DFT results

The reaction Sr-O + H2 → Sr-H + H-O of one molecule with one Sr-O bond in amorphous phase of SrTiO3 (at one 2.54 Å bond picked for a low transition state, with the attacked Sr bonded to 7 O, and the leaving O to 1 Ti and 3 Sr at angles of 100°, 104° and 146° to the bond, at the transition state) was studied in r²SCAN+rVV10 (remark: a learned potential made the glass; other bonds change too; reducing the cations instead may be far more favourable; the attacked bond doesn't fully break), where its imaginary vibrational frequency with the remaining glass atoms frozen equals 238 cm-1, its distance of the departing oxygen atom from the attacked strontium atom equals 2.64 Å, its separation between the Sr under attack and the incoming molecule's attacking H equals 2.78 Å, its distance between the attacking H of the molecule and the transferred H equals 1.01 Å and its d(O_leaving–H_transferred) equals 1.21 Å.
The reaction Si-O + NH3 → Si-NH2 + H-O of one molecule with one Si-O bond in amorphous Y2Si2O7 (at one 1.61 Å bond picked for a low transition state, with the attacked Si bonded to 4 O, and the leaving O to 1 Si and 2 Y at angles of 88° and 141° to the bond, at the transition state) was studied in r²SCAN+rVV10 (remark: a learned potential made the glass; other bonds change too; the highest of 2 saddles; the attacked bond doesn't fully break), where its imaginary vibrational frequency with the remaining glass atoms frozen equals 78 cm-1, its distance of the departing oxygen atom from the attacked silicon atom equals 1.74 Å, its d(Si–N) between the attacked atom and the N from the molecule equals 2.45 Å, its distance between the N of the molecule and the transferred H equals 3.25 Å and its d(O_leaving–H_transferred) equals 0.99 Å.
Within r²SCAN+rVV10, the reaction B-O + HBr → B-Br + H-O of one molecule with one B-O bond in Si28B6P4O75 model of BPSG with three B and two P for every 14 Si (at one 1.36 Å bond picked as typical, with the attacked B bonded to 3 O, and the leaving O to 1 B and 1 Si at an angle of 137° to the bond, at the transition state) (remark: the glass is a bond-switching model; the attacked bond doesn't fully break) is found to have an imaginary vibrational frequency with the remaining glass atoms frozen of 760 cm-1, a distance of the departing oxygen atom from the attacked boron atom of 1.46 Å, a d(B–Br) between the attacked atom and the Br from the molecule of 2.85 Å, a distance between the Br of the molecule and the transferred H of 1.83 Å and a d(O_leaving–H_transferred) of 1.18 Å.
The reaction Si-O + H2 → Si-H + H-O of one molecule with one Si-O bond in amorphous phase of Hf2Si2O5N2 (at one 1.66 Å bond picked as typical, with the attacked Si bonded to 2 O and 2 N, and the leaving O to 1 Si and 2 Hf at angles of 92° and 97° to the bond, at the transition state) was studied in r²SCAN+rVV10 (remark: a learned potential made the glass; other bonds change too; the highest of 2 saddles), where its imaginary vibrational frequency with the remaining glass atoms frozen equals 282 cm-1, its distance of the departing oxygen atom from the attacked silicon atom equals 1.76 Å, its separation between the Si under attack and the incoming molecule's attacking H equals 2.15 Å, its distance between the attacking H of the molecule and the transferred H equals 1.22 Å and its d(O_leaving–H_transferred) equals 1.06 Å.